{"formula": "InOScY2", "sg": "#123", "case": "neutral Y_In defect, vs. pure elements, 30 atoms/cell", "xc": "vdW-DF-cx", "remark": "doubtful: it includes the strain energy of another functional's geometry", "defect formation energy [eV]": 2.61}
{"formula": "BaMgF4", "case": "(010) film, about 7 Å thick, with H for the outermost F", "xc": "HISS", "computed smallest direct gap [eV]": 4.999}
{"formula": "In2Lu6O", "sg": "#225", "xc": "GGA-PBEsol", "volume [Å³ per atom]": 22.3}
{"formula": "Ga6La2Ni(311)", "sg": "#225", "case": "10.6 Å thick film", "xc": "r²SCAN", "mean distance to the nearest neighbour [Å]": 2.578, "distance between the film's outermost nuclei [Å]": 9.381, "shortest distance between two atoms [Å]": 2.345}
{"formula": "MgRbSb(100)", "sg": "#129", "case": "21.8 Å thick film", "xc": "TM", "ionization potential [eV]": 3.42}
{"formula": "Bi2SeTe2(010)", "sg": "#11", "case": "8.7 Å thick film", "xc": "PET-MAD-S 1.6 (machine-learned potential)", "surface energy [J/m²]": 0.24}
{"formula": "C2N2Nb3Ti", "sg": "#139", "case": "neutral N_i defect, vs. pure elements, 32 atoms/cell", "xc": "HSE", "remark": "doubtful: it includes the strain energy of another functional's geometry", "defect formation energy [eV]": 3.22}
{"formula": "Mg11PtSr", "sg": "#2", "case": "neutral Sr_Mg defect (next to 8 Mg and 2 Pt), periodic cell with 26 atoms", "xc": "LAK", "density of states within about 0.4 eV of the Fermi level [states/eV per atom]": 0.453}